DFT results

At the optB88-vdW//rev-vdW-DF2 level, MoO2F2 adsorbed on F-precovered Mo(110) with 10.7 F atoms per nm² (simulation cell of 1.12 nm² in the surface plane) (remark: the same calculation in rev-vdW-DF2 missed its lab check on clean surfaces; the layer rearranges into a higher form than its reference, and a lower one may exist; it may split as it lands; the layer has a lower arrangement that the search missed) shows a weakening of adsorption relative to the clean surface (positive if weaker) of 1.02 eV.

At the r2SCAN+rVV10//rev-vdW-DF2 level, Rh(CH2CHCH2)3 adsorbed on Rh(211) with a precoverage of 7.3 CO nm⁻² (simulation cell of 1.78 nm² in the surface plane) (remark: the same calculation in rev-vdW-DF2 missed its lab check on clean surfaces; an adsorbed state may be short-lived; it may split as it lands; the slab's lower magnetic state isn't used; it binds differently on the clean surface) shows a weakening of adsorption relative to the clean surface (positive if weaker) of 1.74 eV.